[HSE06 on r2SCAN geometries] BAs:Mg (F-43m, [Mg] = 2.3×10²¹ cm⁻³, 6.25% of the B sublattice), periodic charge-neutral doping, pristine r2SCAN lattice constants, SOC not included (remark: this method missed its lab check): theoretical energy gap change due to doping, between the band edges of host character = -0.348 eV
[r2SCAN+rVV10] wurtzite GaN with Mg on 12.5% of the cation sites and Ge on 12.5% of the cation sites, stress-free, one quasi-random Ga36Mg6Ge6N48 cell, uniform polarization reversal through the layered hexagonal structure: transition-state volume per cation = 22.13 Å³, c/a at the transition state = 1.381, theoretical electronic band gap (at the transition state) = 1.54 eV
[r2SCAN+rVV10] In monomer at a close-packed step on Nb(110) (remark: this method missed its lab check on metal adatoms; the slab's magnetism may be an artefact): adatom adsorption energy at the lower step edge, referenced to the isolated atom (negative if bound) = -3.909 eV
[r2SCAN] amorphous In-Zn oxide (In:Zn = 2:1), O atom (bonded to 3 In; to 3 In and 1 Zn without the defect; 1.87 Å from the defect) at an O vacancy (charge +2; the missing O was bonded to 3 In; nearest metals In at 2.1 Å, In at 2.5 Å, In at 2.8 Å, Zn at 3.0 Å and Zn at 3.3 Å) (remark: such values missed their lab check; a learned potential made the glass; includes a lasting rearrangement of the glass; the sign means little, as η is near 1): C_Q(¹⁷O) = -3.39 MHz, quadrupolar asymmetry parameter η_Q = 0.96
[HSE06] cubic Y2O3 (space group Ia-3), Hf on Y's site next to a vacancy of O, charge 0, spin 1/2, on the Y site with 6 O at a mean 2.28 Å, about C1 symmetry, nucleus: O with 4 Y at 2.23 to 2.26 Å, 2.24 Å from the atom with the most spin: isotropic ¹⁷O hyperfine constant A_iso = -7.03 MHz, A_dip(¹⁷O) (A∥ = A_iso + 2A_dip) = -2.14 MHz, ¹⁷O C_Q = -0.72 MHz, electric field gradient asymmetry parameter = 0.43, ∫(ρ↑ − ρ↓) dV over the atom's Voronoi cell = 0.055 electrons, s contribution to the site's PAW-sphere spin magnetisation = 0.001 electrons
[r2SCAN] amorphous oxide of In and Ga in the atomic ratio 1:1, In atom (bonded to 5 O; 3.43 Å from the defect) at an O vacancy (charge +2; the missing O was bonded to 1 In and 2 Ga; nearest metals Ga at 1.9 Å, Ga at 2.1 Å, In at 2.4 Å, In at 3.4 Å and In at 3.6 Å) (remark: such values missed their lab check, which had only other elements; a learned potential made the glass): ¹¹⁵In C_Q = -179 MHz, quadrupolar asymmetry parameter η_Q = 0.81
[CCSD(T)//ωB97X-D3(BJ)] gas-phase dissociative electron attachment e⁻ + SiCpCl3 → SiCl3⁻ + Cp (remark: not checked against measurements): thermochemical threshold E_th(0 K) = 0.38 eV
[RPBE on r2SCAN geometries] Hf at an W site in a-Ta₄₀W₃₅Si₂₅, mean value over the sites sampled (remark: not checked against measurements; a learned potential made the glass; only 2 sites gave a value): substitutional defect formation energy (bulk Hf and bulk W reservoirs) = -0.15 eV
[HSE06] monoclinic InGaZnO₄ (IGZO) (space group P2/m, No. 10), pair made of a nitrogen substitutional on oxygen and a nitrogen substitutional on oxygen, Ga and Zn ordered in rows, charge -1, spin 1/2, on the O site with 2 Ga and 2 Zn at a mean 2.03 Å and the O site with 2 Ga and 2 Zn at a mean 2.03 Å, about C1 symmetry, nucleus: Ga with 2 N at 1.87 to 1.94 Å and 2 O at 1.90 to 1.98 Å, 1.94 Å from the atom with the most spin (remark: the isotropic part lacks core polarization): gallium-69 contact hyperfine constant = -97.8 MHz, b(⁶⁹Ga) (axial hf term, A∥ = a + 2b) = -1.64 MHz
[transition-state theory on PBEsol with r2SCAN+rVV10's prefactor] a single Fe adatom at a close-packed step of Au(100) (remark: the same calculation in r2SCAN+rVV10 missed its lab check on barriers): jump rate per path parallel to the step at its foot, 25 °C = 30 s⁻¹, jump rate per path parallel to the step at its foot, 100 °C = 5200 s⁻¹, jump rate per path parallel to the step at its foot, 250 °C = 1.8e+06 s⁻¹, jump rate per path parallel to the step at its foot, 400 °C = 4.8e+07 s⁻¹
[harmonic transition-state theory on RPBE//rev-vdW-DF2] *CH₂CH → *C₂H₂ + *H on the Al/Ru-terminated RuAl(110) facet (remark: the saddle is mainly another motion than the bond's breaking): 200 °C forward rate constant, log10(k/s⁻¹) = 7.8, 300 °C forward rate constant, log10(k/s⁻¹) = 8.6, 400 °C forward rate constant, log10(k/s⁻¹) = 9.2, log10 of the reverse rate coefficient in s⁻¹ per surface site at 300 °C, for unit coverages of the reacting species = 2.5
[ωB97M-V/SMD//B3LYP-D4 with no outer waters] [V(C₅H₇O₂)(H₂O)₄]²⁺ in aqueous solution, octahedral, triplet, ligand bound by 2 carbonyl O; ligand, in any protonation state: acetylacetonate: HOMO level = -9.481 eV, LUMO energy level (E_LUMO, potentially a diffuse state) = -0.734 eV, continuum-model energy of solvation = -834.4 kJ mol⁻¹, dipole moment about the center of mass = 6.62 D
[HSE06] zinc-blende GaAs (space group F-43m), W on Ga's site, charge 0, spin 1/2, about D2d symmetry, nucleus: As with 1 W at 2.45 Å and 3 Ga at 2.47 Å, 2.45 Å from the atom with the most spin, mean of 4 alike (remark: the ground state is unsure; the isotropic part lacks core polarization; in a test radical the isotropic part was over 25% off the all-electron value): A_iso(⁷⁵As) = -50.5 MHz, ⁷⁵As dipolar hyperfine coupling A_dip (A∥ = A_iso + 2A_dip) = -4.11 MHz
[r2SCAN ΔSCF on r2SCAN+rVV10 geometries] hydroxylated α-Al₂O₃(0001) surface with 15.3 bridging OH groups per nm², C atom (in C4H10AlO2; bonded to 3 H and C; one of 2 alike) of the adsorbed product of the step O-AlMe(OiPr)* + H2O2 → O-Al(OMe)(OiPr)* + H2O (earlier: AlMe2(OiPr) monomer binds at O-H and loses Me as CH4), adsorbate coverage of 0.73 per nm² (remark: not checked against measurements; the product may have lower forms): C 1s core-level shift with respect to C bound to 3 H and one C in gas-phase dimethylaluminum isopropoxide (DMAI) = -1.41 eV, initial-state part of the C 1s shift (relative to C bonded to 3 H and C in gaseous AlMe2(OiPr)) = -0.72 eV, C 1s CLS, final-state (screening) term, relative to C bonded to 3 H and C in gaseous AlMe2(OiPr) = -0.69 eV
[PBEsol] (0001) surface of β-Si₃N₄ bearing 6.0 NH₂ and 6.0 NH per square nanometer, band of the antisymmetric N-H stretch of weakly hydrogen-bonded NH2 bonded to Si (2 modes per cell) at the reacting site after the step N-H* + Mo(NtBu)2(NMe2)2 → N-Mo(NtBu)2(NMe2)* + HNMe2, supercell cross-section 1.5 nm² (remark: the product may have lower forms): average bond length for the stretching mode = 1.022 Å
[rev-vdW-DF2] 1T-PtSe₂-monolayer-supported Zn3 cluster, lowest-energy geometry found, no chemical reaction with the support (remark: the same calculation in r2SCAN+rVV10 missed its lab check): energy gain per atom on clustering of isolated adatoms (positive if clustering is favorable) = 0.12 eV, detachment energy of one atom to an isolated adatom = 0.21 eV, energy per metal atom referenced to the bulk phase of the metal = 0.79 eV, average energy per atom needed to remove all atoms of the cluster from the surface to vacuum as free atoms = 0.31 eV